Calculated properties

compound & symmetry & system & theory & remark & Seebeck coefficient S at T = 600 K and doping concentration 1e+18 cm⁻³ [μV K⁻¹] & Seebeck coefficient S at T = 600 K and doping concentration 1e+19 cm⁻³ [μV K⁻¹] & Seebeck coefficient S at T = 600 K and doping concentration 1e+20 cm⁻³ [μV K⁻¹] & Seebeck coefficient S at T = 600 K and doping concentration 1e+21 cm⁻³ [μV K⁻¹] \\
\hline
PtAs2 & Pa-3 & electrons & HSE06+SOC & - & -451 & -267 & -122 & -74 \\
alpha-Zr$_{2}$O(PO$_{4}$)$_{2}$ & C2/m & electron transport & HSE06+SOC & - & -699 & -500 & -302 & -109 \\
NaHoSe$_{2}$ & R$\bar{3}$m & holes in the valence band & r²SCAN+SOC & - & 587 & 391 & 215 & 86 \\
In3SbS6 & P21/m & holes & r²SCAN+SOC & - & 703 & 505 & 308 & 128 \\
KCuO & I4/mmm & electron transport & r²SCAN+SOC & - & -627 & -430 & -239 & -75 \\
HgCd$_{3}$S$_{4}$ & P$\bar{4}$3m & holes in the valence band & r²SCAN+SOC & The undoped crystal's own electrons and holes change the coefficient by 10 μV/K or more up to 10¹⁸ per cm³ at 900 K, and the second set's often at heavier doping and lower temperature too. Those values hang on the gap, and on giving electrons and holes the same relaxation time. r2SCAN usually makes a gap too narrow. HSE06 gives these bands a gap of 1.65 eV & 686 & 488 & 292 & 119 \\
SnS & Cmcm & holes in the valence band & HSE06+SOC & - & 667 & 468 & 270 & 88 \\
K$_{3}$AlO$_{3}$ & C2/m & holes in the valence band & HSE06+SOC & The holes are so heavy that they may hop rather than move in bands, which the calculation assumes & 843 & 644 & 446 & 248 \\